{"formula": "tetragonal Nb₉O₂₅V", "sg": "#82", "xc": "r2SCAN meta-GGA", "mass density [g/cm^3]": 4.49, "ΔE vs. competing phases [meV per atom]": -8, "cohesive energy per atom [eV per atom]": 6.68}